{"compound": "cubic Mg2LiGe", "space_group": "F-43m, No. 216", "method": "r2SCAN meta-GGA", "remark": "doubtful", "mean density of states in a window of roughly ±0.2 eV centred on E_F [states/eV per atom]": 0.370, "⟨v_F⟩ [10⁵ m/s]": 8.050}
{"compound": "orthorhombic ordered RuGe0.5Si0.5", "space_group": "Pmn2_1, No. 31", "method": "DFT (PBEsol)", "mean density of states in a window of roughly ±0.2 eV centred on E_F [states/eV per atom]": 0.704}